[r2SCAN] orthorhombic potassium calcium trifluoride (Pnma, no. 62): electric field gradient V_zz at K = -1.20 ×10²¹ V/m², quadrupole asymmetry parameter for potassium = 0.15, K quadrupolar coupling constant C_Q (absolute value) = 1.75 MHz, highest nuclear quadrupole resonance frequency of potassium = 0.876 MHz, electric field gradient V_zz at Ca = 0.40 ×10²¹ V/m², quadrupole asymmetry parameter for calcium = 0.58
[r2SCAN] BaMg2Ir2 (I4/mmm, no. 139): free-carrier plasma energy without interband screening = 1.73 eV, lowest unscreened intraband plasma energy over electric-field directions = 1.15 eV, lowest plasmon excitation energy = 10.47 eV, opaque-surface solar absorptance α_sol = 46 %, visible light transmission (VLT) through a 10 nm film = 19 %, energy width ΔE of the hyperbolic window = 0.00 eV
[r2SCAN] V4FeNi5 (P4/mmm, no. 123): d_NN(Fe–Fe) = 2.50 Å, d_NN(Ni–Ni) = 2.50 Å, d_NN(V–V) = 2.50 Å
[r²SCAN+SOC] K2Th2S5 (Cmce, no. 64): valence-band spin splitting = 0.00 meV, spin-splitting parameter α of the valence band = 0.00 eV Å, SOC-induced conduction-band spin splitting = 0.00 meV, SOC-induced spin-splitting parameter α (conduction band) = 0.00 eV Å